First-principles data

- NiAs-type aluminum arsenide (#194), $\mathrm{Sn_{Al}}$, 1 out of 18: r2SCAN meta-GGA N(E) within ~0.4 eV of E$_{F}$ 0.150 states/eV per atom
- Pt$_{3}$NaO$_{4}$ (#223), $\mathrm{P_{O}}$, 1 out of 16: vdW-DF-cx N(E) within ~0.4 eV of E$_{F}$ 0.294 states/eV per atom
- GaSc$_{2}$YC (#123): r2SCAN meta-GGA N(E) within ~0.4 eV of E$_{F}$ 0.265 states/eV per atom, Hill shear modulus 83.00 GPa, VRH Young's modulus 194.2 GPa, elastic constant C$_{11}$ 221.3 GPa, elastic constant C$_{12}$ 47.96 GPa, elastic constant C$_{13}$ 29.79 GPa
- Ba2TiRuO6 (P4/mmm), neutral Ti-on-Ba antisite, 30-atom cell: DFT (PBEsol) (remark: doubtful: the cells may be in different spin or electronic states, so their differences needn't come from the stated change) N(E) within ~0.4 eV of E$_{F}$ 0.305 states/eV per atom, M$_{tot}$ per cell 1.525 Bohr magnetons, largest atomic spin magnetic moment 0.577 Bohr magnetons
- Li3AgO4 (Pmmm): r2SCAN meta-GGA N(E) within ~0.4 eV of E$_{F}$ 0.198 states/eV per atom
- In$_{5}$N$_{2}$As$_{3}$ (#44), $\mathrm{Sn_{As}}$ (site 1 of 2), 1 out of 9: HSE06 hybrid DFT N(E) within ~0.4 eV of E$_{F}$ 0.068 states/eV per atom
- HfMoGe (P31m): OFR2 N(E) within ~0.4 eV of E$_{F}$ 0.867 states/eV per atom
- WC-type ruthenium monoboride, $\mathrm{W_{Ru}}$, 1 out of 18: r2SCAN+SOC N(E) within ~0.4 eV of E$_{F}$ 0.320 states/eV per atom
- ordered SrMg$_{2}$Sn$_{0.5}$Ge$_{1.5}$ (#115), $\mathrm{v_{Ge}}^{0}$ (5-fold site), 30-atom simulation cell: BEEF-vdW N(E) within ~0.4 eV of E$_{F}$ 0.241 states/eV per atom
- AuGeP$_{2}$ (#122): DFT (PBEsol) N(E) within ~0.4 eV of E$_{F}$ 0.424 states/eV per atom
- RhIrLa$_{2}$Mg$_{4}$ (#38): r2SCAN+SOC N(E) within ~0.4 eV of E$_{F}$ 0.620 states/eV per atom
- ordered Hf$_{0.5}$Zr$_{1.5}$AlC (#156), $\mathrm{Ge_{C}}$ (next to 6 Zr), 1 out of 8: optB88-vdW N(E) within ~0.4 eV of E$_{F}$ 0.423 states/eV per atom
- V5S8 (C2/m), Sb substituting for V (site 1 of 3), 1 in 10: DFT (PBEsol) N(E) within ~0.4 eV of E$_{F}$ 0.614 states/eV per atom, spin polarisation near the Fermi level 13.76 %, M$_{tot}$ per cell 2.098 Bohr magnetons, largest atomic spin magnetic moment 1.565 Bohr magnetons
- Hf$_{3}$MgN$_{4}$ (#221), $\mathrm{v_{N}}^{0}$ (next to 6 Hf), 32-atom simulation cell: rev-vdW-DF2 N(E) within ~0.4 eV of E$_{F}$ 0.185 states/eV per atom
- ordered Ta$_{0.5}$Nb$_{0.5}$Mo (#123), $\mathrm{Hf_{Ta}}$, 1 out of 8: r2SCAN+SOC N(E) within ~0.4 eV of E$_{F}$ 0.736 states/eV per atom
- iridium monoboride (#62), (010)-oriented surface, 5.7 Å thick layer: HSE06 hybrid DFT N(E) within ~0.4 eV of E$_{F}$ 0.187 states/eV per atom
- Au$_{4}$La$_{3}$Sr (#123): AM05 N(E) within ~0.4 eV of E$_{F}$ 0.812 states/eV per atom
- Pt$_{6}$Ba$_{2}$BSb (#166), $\mathrm{v_{Ba}}^{0}$, 30-atom simulation cell: DFT (PBEsol) (remark: doubtful: it relaxed to a cell whose proportions differ from the given one's by over 8%) N(E) within ~0.4 eV of E$_{F}$ 0.419 states/eV per atom
- TcCsCl$_{6}$ (#166), $\mathrm{Tc_{i}}^{0}$, 32-atom simulation cell: DFT (PBEsol) N(E) within ~0.4 eV of E$_{F}$ 0.941 states/eV per atom
- Pd$_{5}$VAs (#123), $\mathrm{P_{As}}$, 1 out of 4: HSE06 hybrid DFT (remark: doubtful: the cells may be in different spin or electronic states, so their differences needn't come from the stated change) N(E) within ~0.4 eV of E$_{F}$ 0.272 states/eV per atom, spin polarisation near the Fermi level 40.04 %, M$_{tot}$ per cell 8.841 Bohr magnetons, largest atomic spin magnetic moment 2.196 Bohr magnetons
- NiLi$_{2}$O$_{6}$I (#146): r2SCAN meta-GGA (remark: doubtful) N(E) within ~0.4 eV of E$_{F}$ 0.406 states/eV per atom, spin polarisation near the Fermi level -9.51 %
- AlIrLa (#189): HSE06 hybrid DFT N(E) within ~0.4 eV of E$_{F}$ 0.545 states/eV per atom
- Sn$_{4}$Ag (#12), $\mathrm{v_{Sn}}^{0}$, 30-atom simulation cell: DFT-LDA N(E) within ~0.4 eV of E$_{F}$ 0.430 states/eV per atom
- SnSb$_{3}$ (#166), $\mathrm{Al_{Sb}}$, 1 out of 24: DFT (PBEsol) N(E) within ~0.4 eV of E$_{F}$ 0.439 states/eV per atom
- 1T-hafnium ditelluride (#164), $\mathrm{Ag_{Hf}}$, 1 out of 9: BEEF-vdW N(E) within ~0.4 eV of E$_{F}$ 0.346 states/eV per atom
- tantalum (#194), $\mathrm{Zr_{Ta}}$ (16-fold site), 1 out of 36: r2SCAN+SOC N(E) within ~0.4 eV of E$_{F}$ 0.813 states/eV per atom
- Fe2W (P63/mmc), Hf substituting for W, 8.33% Hf: r2SCAN meta-GGA N(E) within ~0.4 eV of E$_{F}$ 0.930 states/eV per atom, spin polarisation near the Fermi level -3.42 %, M$_{tot}$ per cell 54.72 Bohr magnetons, largest atomic spin magnetic moment 2.426 Bohr magnetons
- La$_{4}$SbP$_{2}$Se (#10), $\mathrm{P_{Sb}}^{0}$, 32-atom simulation cell: r2SCAN meta-GGA N(E) within ~0.4 eV of E$_{F}$ 0.302 states/eV per atom
- AgPd$_{14}$Rh (#38), $\mathrm{Rh_{Pd}}^{0}$ (site 3 of 7), 48-atom simulation cell: DFT (PBEsol) N(E) within ~0.4 eV of E$_{F}$ 1.657 states/eV per atom, M$_{tot}$ per cell 0.000 Bohr magnetons, largest atomic spin magnetic moment 0.000 Bohr magnetons
- Sc$_{5}$CNCl$_{7}$ (#2), distant pair: DFT (PBEsol) N(E) within ~0.4 eV of E$_{F}$ 0.306 states/eV per atom, energy of the pair relative to the two isolated defects -0.705 eV
- Ni$_{2}$ZrSi$_{3}$ (#12), $\mathrm{Sb_{Si}}$ (5-fold site), 1 out of 24: DFT (PBEsol) N(E) within ~0.4 eV of E$_{F}$ 0.373 states/eV per atom
- AlCu$_{3}$Ti$_{2}$ (#194), $\mathrm{Al_{Ti}}^{0}$, 36-atom simulation cell: SOGGA N(E) within ~0.4 eV of E$_{F}$ 0.855 states/eV per atom, spin polarisation near the Fermi level 16.51 %, M$_{tot}$ per cell 12.95 Bohr magnetons, largest atomic spin magnetic moment 0.877 Bohr magnetons